Simulation summary

[rev-vdW-DF2] the reaction MoCl5* + H* → MoCl4* + HCl* on Mo(321) (remark: this method puts whole depositions too far uphill): energy of reaction with all species adsorbed separately = 1.61 eV
[DFT-r2SCAN] melt-quenched amorphous InGaZnO₄ (quench rate 270 K/ps), In atom (with a share of the trapped electrons; neighbours O at 2.08, 2.14, 2.26, 2.31 and 2.51 Å; nearest metal Zn at 2.89 Å; 1.88 Å from the defect) at an O vacancy (charge 0; the missing O was bonded to 2 In and 2 Zn; nearest metals Zn at 1.5 Å, Zn at 1.9 Å, In at 1.9 Å, In at 2.4 Å and Ga at 3.5 Å) (remark: such values missed their lab check, which had only other elements; a learned potential made the glass): C_Q(¹¹⁵In) = 310 MHz, electric-field-gradient (EFG) asymmetry η = 0.65
[r2SCAN+rVV10] methylated amorphous SiO₂ as a model for SiOCH, with 2.8 Si–CH₃ nm⁻² and 1.4 OH nm⁻², reaction [C10H22Si]H* + RuO4 → [C10H22Si]ORuO2(OH)* at a full inhibitor layer of (dimethylamino)dimethyl(octyl)silane (bound by SiMe2(nOct)(NMe2) + H* → SiC10H23* + C2H7N; 0.7 per nm²), surface cell area 1.45 nm² (remark: one patch of a glass that a learned potential made; the slab may have a lower form): reacting H···O separation at the transition state = 1.13 Å, reacting C···O separation at the transition state = 2.47 Å, reacting C···H separation at the transition state = 1.47 Å
[HSE06-D3(BJ)//r2SCAN+rVV10] otherwise H-covered Si(110), reaction Si2H6(g) → Si2H5* + H* (dissociative adsorption) at two bonded surface atoms (bare Si and bare Si), 1.25 nm² cell (remark: r2SCAN+rVV10 missed its lab check on barriers): E_a (relative to the adsorbed state) = 0.29 eV, E_TS relative to separated reactants = -0.37 eV, reverse barrier = 2.20 eV, overall reaction barrier, maximum energy rise from any state to a subsequent state = 0.29 eV